Task: estimate the r²SCAN result for CuPd6Zr (space group P4/mmm, tetragonal).
Answer: main component Vzz of the EFG tensor at Zr -2.81 ×10²¹ V/m², (Vxx − Vyy)/Vzz at the Zr site 0.00, Zr quadrupolar coupling constant CQ (absolute value) 12.0 MHz, highest Zr NQR frequency 3.59 MHz, main component Vzz of the EFG tensor at Cu -0.51 ×10²¹ V/m² and (Vxx − Vyy)/Vzz at the Cu site 0.00